{"formula": "LaPt2Ga2", "sg": "P4/nmm, tetragonal", "xc": "HSE06", "calculated energy band gap [eV]": 0.00}
{"formula": "MgPb2ZnTe4", "sg": "Pmm2, orthorhombic", "xc": "HSE06", "calculated energy band gap [eV]": 1.18}
{"formula": "YGaB2O6", "sg": "R-3, rhombohedral", "xc": "MS2", "calculated energy band gap [eV]": 5.43}
{"formula": "tetragonal perovskite PbTiO3", "xc": "TASK", "calculated energy band gap [eV]": 2.85}
{"formula": "Au2AlInO4", "sg": "R-3m", "xc": "rev-vdW-DF2", "calculated energy band gap [eV]": 0.00}
{"formula": "Ag5Al4", "sg": "Immm, orthorhombic", "case": "ε_biax = -2.4% in the (010) plane", "xc": "LAK", "calculated energy band gap [eV]": 0.00}
{"formula": "alpha-NiMoO4", "case": "ε_biax = +0.8% in the (001) plane", "xc": "HSE06", "calculated energy band gap [eV]": 4.21, "observed": "unstrained NiMoO4 (C2/m): band gap = 2.0 eV"}
{"formula": "VNi2Al", "sg": "Fm-3m, cubic", "xc": "PBEsol+DMFT", "calculated energy band gap [eV]": 0.00, "observed": "band gap = 0 eV (Heusler, a metal, no gap)"}
{"formula": "GaBi", "sg": "I4/m, tetragonal", "case": "under 3 GPa", "xc": "PBEsol", "calculated energy band gap [eV]": 0.00}
{"formula": "LiAgC2", "sg": "P-6m2, hexagonal", "case": "+3% biaxial (0001) strain at constant perpendicular cell length", "xc": "TPSS", "calculated energy band gap [eV]": 1.76}
{"formula": "Ag3Cu", "sg": "Pmmn, orthorhombic", "xc": "HSE06", "calculated energy band gap [eV]": 0.00}
{"formula": "SbSe2", "sg": "C2/m, monoclinic", "case": "ε_biax = -1% in the (001) plane", "xc": "DD-RSH-CAM", "calculated energy band gap [eV]": 1.07}